{"formula": "AgAu7CuSn2", "sg": "Cm", "xc": "HSE06", "remark": "doubtful: the cell and its end members may not have kept one structure", "ΔE_mix vs. C2/m Au8CuSn2 and C2/m Ag8CuSn2 [meV atom⁻¹]": -12.12}